Simulation summary

Formula  Space group  Functional  Result
orthorhombic B2FLaO4  Pbca, no. 61  r2SCAN shifted to the HSE06 gap  refractive index at long wavelengths 1.66; electronic permittivity 2.76; refractive index at 589 nm 1.67; birefringence at long wavelengths 0.077; birefringence at 589 nm 0.080; Abbe number 73
tetragonal Ag3La4Ni  P4/mmm, no. 123  r²SCAN  permittivity at 633 nm (ε1) -2.1; permittivity at 633 nm (ε2) 15